Calculated properties

Tl$_{2}$PbZrSe$_{4}$ [C2/c, no. 15] by r2SCAN+rVV10 shifted to the HSE06 gap => refractive index (589 nm, nearly ⊥ ab plane) 3.89, refractive index n at 5° from [100] (λ = 589 nm) 4.00, index of refraction for b-polarized light (589 nm) 4.04
ordered NaAlSe$_{1.5}$S$_{0.5}$ [C2, no. 5] by r2SCAN+rVV10 shifted to the HSE06 gap => refractive index n at 11° from [100] (λ = 589 nm) 2.15, index of refraction for b-polarized light (589 nm) 2.21, n(589 nm) at 23° from c 2.21
Na2ZnS2 [P21/c] by r2SCAN shifted to the HSE06 gap => n(589 nm) at 27° from c 2.09, index of refraction for b-polarized light (589 nm) 2.13, refractive index n at 30° from [100] (λ = 589 nm) 2.15
NaHfO(PO$_{4}$) [C2/c, no. 15] by r2SCAN shifted to the HSE06 gap => RI (589 nm, ⊥ bc plane) 1.68, index of refraction for b-polarized light (589 nm) 1.70, refractive index along the c axis at 589 nm 1.81
C$_{9}$H$_{9}$FN$_{2}$O [P$\bar{1}$, no. 2] by r2SCAN+rVV10 shifted to the HSE06 gap => n(589 nm) at 49° from c 1.51, refractive index n at 13° from [100] (λ = 589 nm) 1.83, principal refractive index at 589 nm (40° from b) 2.25
orthorhombic USr2RbSe5 [Immm] by r2SCAN+rVV10 shifted to the HSE06 gap => n$_{a}$(589 nm) 2.91, index of refraction for b-polarized light (589 nm) 3.05, refractive index along the c axis at 589 nm 3.06
CuCoF5 [Immm] by r2SCAN+U shifted to the HSE06 gap => n$_{a}$(589 nm) 1.74, index of refraction for b-polarized light (589 nm) 1.60, refractive index along the c axis at 589 nm 2.36
Na$_{2}$HfTe$_{3}$ [C2/m, no. 12] by r2SCAN shifted to the HSE06 gap + SOC => refractive index (589 nm, nearly ⊥ ab plane) 3.03, refractive index n at 3° from [100] (λ = 589 nm) 3.94, index of refraction for b-polarized light (589 nm) 3.97
C12H10CoN2O6 [C2/c] by r2SCAN+rVV10 shifted to the HSE06 gap => refractive index n at 27° from [100] (λ = 589 nm) 1.61, index of refraction for b-polarized light (589 nm) 2.01, n(589 nm) at 36° from c 2.01
KRhGeO$_{4}$ [Imma, no. 74] by r2SCAN shifted to the HSE06 gap => n$_{a}$(589 nm) 2.07, index of refraction for b-polarized light (589 nm) 2.46, refractive index along the c axis at 589 nm 2.15
K2CeYTe4 [P2/m] by r2SCAN+rVV10 shifted to the HSE06 gap => RI (λ = 589 nm, ⊥ ab plane) 2.38, index of refraction for b-polarized light (589 nm) 2.59, n$_{a}$(589 nm) 2.60
Mn$_{3}$Fe$_{2}$Cr(PO$_{4}$)$_{6}$ [P1, no. 1] by r2SCAN+U shifted to the HSE06 gap => principal refractive index at 589 nm (10° from b) 2.02, n(589 nm) at 61° from c 2.07, refractive index n at 15° from [100] (λ = 589 nm) 2.16
ErIBr$_{2}$ [C2/m, no. 12] by r2SCAN+rVV10 shifted to the HSE06 gap => n(589 nm) at 27° from c 1.96, refractive index n at 44° from [100] (λ = 589 nm) 2.02, index of refraction for b-polarized light (589 nm) 2.03
Eu$_{2}$SI$_{2}$ [R$\bar{3}$m, no. 166] by r2SCAN+rVV10 shifted to the HSE06 gap => refractive index at 589 nm (E ⊥ c) 1.88, refractive index along the c axis at 589 nm 2.35
Cu$_{2}$ZnF$_{8}$ [P2$_{1}$/c, no. 14] by r2SCAN shifted to the HSE06 gap => index of refraction for b-polarized light (589 nm) 1.52, refractive index n at 35° from [100] (λ = 589 nm) 1.98, n(589 nm) at 54° from c 2.02
Ag$_{10}$Si$_{4}$O$_{13}$ [P$\bar{1}$, no. 2] by r2SCAN shifted to the HSE06 gap => principal refractive index at 589 nm (26° from b) 2.19, n(589 nm) at 23° from c 2.22, refractive index n at 46° from [100] (λ = 589 nm) 2.23